First-principles data

the gas-phase protolysis SiF4 + (CH3)2NNH2 → SiF3NHN(CH3)2 + HF by ωB97X-D3(BJ) -> activation entropy at 298 K and 1 bar (from separated reactants, singlet path) -162.4 J/(mol K), zero-point contribution to the activation enthalpy (from separated reactants, singlet path) -5.7 kJ/mol
gas-phase abstraction WH2Cp2 + CF3 → WHCp2 + CHF3 by ωB97X-D3(BJ) -> activation entropy at 298 K and 1 bar (from separated reactants, doublet path) -152.9 J/(mol K), zero-point contribution to the activation enthalpy (from separated reactants, doublet path) -0.6 kJ/mol
H2S oxidative addition at Rh(Me-amd)(CO)2 forming RhH(Me-amd)(SH)(CO)2 in the gas phase, Me-amd: N,N'-dimethylacetamidinate by ωB97X-D3(BJ) -> activation entropy at 298 K and 1 bar (from separated reactants, singlet path) -148.7 J/(mol K), zero-point contribution to the activation enthalpy (from separated reactants, singlet path) 0.5 kJ/mol
the gas-phase ligand exchange SnCl4 + GeH4 → SnHCl3 + GeH3Cl by ωB97X-D3(BJ) -> activation entropy at 298 K and 1 bar (from separated reactants, singlet path) -124.6 J/(mol K), zero-point contribution to the activation enthalpy (from separated reactants, singlet path) 3.6 kJ/mol
reaction of Ta(CH3O)2(CH3)Cl2 with CH3OH to form Ta(CH3O)3Cl2 and CH4 in the gas phase by ωB97X-D3(BJ) -> activation entropy at 298 K and 1 bar (from separated reactants, singlet path) -177.8 J/(mol K), zero-point contribution to the activation enthalpy (from separated reactants, singlet path) -3.0 kJ/mol
homogeneous gas reaction in which Pt(CH3)2(CO)2 oxidatively adds Si2H6 to afford Pt(SiH3)2(CH3)2(CO)2 by ωB97X-D3(BJ) -> activation entropy at 298 K and 1 bar (from separated reactants, singlet path) -180.7 J/(mol K), zero-point contribution to the activation enthalpy (from separated reactants, singlet path) 8.4 kJ/mol
reaction of SiCl2(CH3)2 with HCl to form SiCl3CH3 and CH4 in the gas phase by ωB97X-D3(BJ) -> activation entropy at 298 K and 1 bar (from separated reactants, singlet path) -144.0 J/(mol K), zero-point contribution to the activation enthalpy (from separated reactants, singlet path) 4.9 kJ/mol
conversion of gaseous Nb((CH3)3CN)(N(CH3)2)3 and N2H4 into gaseous Nb((CH3)3CNH)(N(CH3)2)3(NH2NH) via addition by ωB97X-D3(BJ) -> activation entropy at 298 K and 1 bar (from separated reactants, singlet path) -172.4 J/(mol K), zero-point contribution to the activation enthalpy (from separated reactants, singlet path) -7.0 kJ/mol
the gas-phase abstraction Ru(cymene)(chd) + CH3 → Ru(cyclo[CH2CHCHCHCHCH])(cymene) + CH4, chd: 1,3-cyclohexadiene, cymene: p-cymene by ωB97X-D3(BJ) -> activation entropy at 298 K and 1 bar (from separated reactants, doublet path) -145.0 J/(mol K), zero-point contribution to the activation enthalpy (from separated reactants, doublet path) -2.9 kJ/mol
the gas-phase abstraction SiH3N(CH3)2 + CF3 → SiH3N(CH2)(CH3) + CHF3 by ωB97X-D3(BJ) -> activation entropy at 298 K and 1 bar (from separated reactants, doublet path) -145.2 J/(mol K), zero-point contribution to the activation enthalpy (from separated reactants, doublet path) -10.7 kJ/mol
reaction of MoCl3F with HF to form MoCl2F2 and HCl in the gas phase by ωB97X-D3(BJ) -> activation entropy at 298 K and 1 bar (from separated reactants, triplet path) -141.4 J/(mol K), zero-point contribution to the activation enthalpy (from separated reactants, triplet path) 4.6 kJ/mol
gas-phase reaction MoCp2 + Si(OOH)(OSiH3)3 → MoH(OOSi(OSiH3)3)Cp2, second reactant: a molecular model of a hydroperoxide; surface modeled: silica by ωB97X-D3(BJ) -> activation entropy at 298 K and 1 bar (from separated reactants, triplet path) -216.2 J/(mol K), zero-point contribution to the activation enthalpy (from separated reactants, triplet path) -3.8 kJ/mol
the gas-phase abstraction Co(Me-amd)2 + CH3 → Co(CH3NC(CH3)NCH2)(Me-amd) + CH4, Me-amd: N,N'-dimethylacetamidinate by ωB97X-D3(BJ) -> activation entropy at 298 K and 1 bar (from separated reactants, triplet path) -136.2 J/(mol K), zero-point contribution to the activation enthalpy (from separated reactants, triplet path) -0.5 kJ/mol
W(CH3)6 + Si2H6 → WH(CH3)5 + CH3SiH2SiH3 (gas-phase ligand exchange) by ωB97X-D3(BJ) -> activation entropy at 298 K and 1 bar (from separated reactants, singlet path) -198.1 J/(mol K), zero-point contribution to the activation enthalpy (from separated reactants, singlet path) 16.8 kJ/mol
reaction of Ti(CH3)Cl3 with Si2Cl6 to form Ti(SiCl3)(CH3)Cl2 and SiCl4 in the gas phase by ωB97X-D3(BJ) -> activation entropy at 298 K and 1 bar (from separated reactants, singlet path) -194.3 J/(mol K), zero-point contribution to the activation enthalpy (from separated reactants, singlet path) 2.9 kJ/mol
gas-phase reaction Al(N(CH3)2)2(Me-amd) → Al(CH3NC(CH2)NCH3)(N(CH3)2) + HN(CH3)2, Me-amd: N,N'-dimethylacetamidinate by PBE0-D3(BJ) (remark: the same calculation in ωB97M-V missed its lab check on main-group barriers; the saddle lies below the separated products) -> activation entropy at 298 K and 1 bar (one step) -43 J/(mol K)
homogeneous gas-phase conversion of Ir(acac)(CO)2 and GeH4 into IrH(CO)2 and GeH3OC(CH3)(CHC(CH3)(O)) by exchange of ligands, acac: acetylacetonate by ωB97X-D3(BJ) -> activation entropy at 298 K and 1 bar (from separated reactants, singlet path) -143.8 J/(mol K), zero-point contribution to the activation enthalpy (from separated reactants, singlet path) 4.9 kJ/mol
gas-phase protolysis Ni(CH2CHCH2)Cp + CH3SH → Ni(CH2CHCH2)(CH3S) + CpH by ωB97X-D3(BJ) -> activation entropy at 298 K and 1 bar (from separated reactants, singlet path) -168.7 J/(mol K), zero-point contribution to the activation enthalpy (from separated reactants, singlet path) -4.1 kJ/mol
gas-phase ligand exchange MoO2(acac)2 + Al(CH3)3 → MoO2(acac)(CH3) + Al(acac)(CH3)2, acac: acetylacetonate by ωB97X-D3(BJ) -> activation entropy at 298 K and 1 bar (from separated reactants, singlet path) -211.9 J/(mol K), zero-point contribution to the activation enthalpy (from separated reactants, singlet path) 8.6 kJ/mol
gas-phase protolysis SiH(N(CH3)2)(NH2)2 + NH3 → Si(N(CH3)2)(NH2)3 + H2 by ωB97X-D3(BJ) -> activation entropy at 298 K and 1 bar (from separated reactants, singlet path) -168.8 J/(mol K), zero-point contribution to the activation enthalpy (from separated reactants, singlet path) -1.3 kJ/mol
the gas-phase oxygen transfer Rh(acac)(cod) + N2O → RhO(acac)(cod) + N2, acac: acetylacetonate, cod: 1,5-cyclooctadiene by ωB97X-D3(BJ) (remark: spin-contaminated) -> activation entropy at 298 K and 1 bar (from separated reactants, singlet path) -145.3 J/(mol K), zero-point contribution to the activation enthalpy (from separated reactants, singlet path) -6.5 kJ/mol
the gas-phase abstraction Pt(CH3)2(CO)2 + OH → Pt(CH2)(CH3)(CO)2 + H2O by ωB97X-D3(BJ) -> activation entropy at 298 K and 1 bar (from separated reactants, doublet path) -125.0 J/(mol K), zero-point contribution to the activation enthalpy (from separated reactants, doublet path) -2.3 kJ/mol
reaction of MoOCl3 with Si2Cl6 to form MoO(SiCl3)Cl2 and SiCl4 in the gas phase by ωB97X-D3(BJ) -> activation entropy at 298 K and 1 bar (from separated reactants, doublet path) -214.7 J/(mol K), zero-point contribution to the activation enthalpy (from separated reactants, doublet path) 3.6 kJ/mol
the gas-phase ligand exchange BH2Br + SiH4 → BH3 + SiH3Br by ωB97X-D3(BJ) -> activation entropy at 298 K and 1 bar (from separated reactants, singlet path) -138.0 J/(mol K), zero-point contribution to the activation enthalpy (from separated reactants, singlet path) 14.3 kJ/mol